1. MgPdBe4 (F-43m): r²SCAN D_calc 4.48 g/cm³, E_compound − E_competing phases -17 meV per atom, cohesive energy 3.83 eV atom⁻¹, total DOS at the Fermi energy 0.11 per eV per atom
2. CaAg₂S₂ (#164): r²SCAN D_calc 5.13 g/cm³, E_compound − E_competing phases 21 meV per atom, cohesive energy 3.78 eV atom⁻¹